According to r2SCAN+D3(BJ), the (010) surface of CuSbS (Pnma) (5.9 Å film) has an ionization energy of 5.0 eV.
At the HISS level, Ag2Cr2S6Sb(010) (C2/m) (thickness t = 10.7 Å) shows an ionization energy of 5.4 eV.
According to HSE06 hybrid DFT, Cd3Mg2S3Se2(11-20) (R3m) (thickness t = 6.2 Å) has an ionization energy of 6.3 eV.
According to HSE06 hybrid DFT, the (11-20) surface of YScCSe (P63mc) (9.0 Å film) (remark: doubtful: this k-mesh is coarse for a metal) has an ionization energy of 4.3 eV.
According to HISS, CsNbTe4Tl2(100) (I-42m) (thickness t = 20.5 Å) has an ionization energy of 5.8 eV.
According to DFT (PBEsol), the (100) surface of Cs2Tl3Cl5 (C2/m) (20.0 Å film) has an ionization energy of 5.1 eV.
According to HSE06 hybrid DFT, ordered Sc0.5Ga0.5N(010) (C2/m) (thickness t = 4.6 Å) (remark: doubtful: the cell's symmetry or starting geometry may have kept it from a lower structure) has an ionization energy of 4.1 eV.
At the r2SCAN+D3(BJ) level, a sheet of SiTe (Cmc21) (3 layers) shows an ionization energy of 4.7 eV.